Rh (elemental rhodium) (space group Fm-3m), randomly distributed substitutional Mo on Rh sites, 2.9 per 100 lattice sites by DFT (PBEsol) -> smallest nearest-neighbour separation between molybdenum atoms 2.80 Å, shortest Mo–Rh distance 2.59 Å, smallest nearest-neighbour separation between rhodium atoms 2.63 Å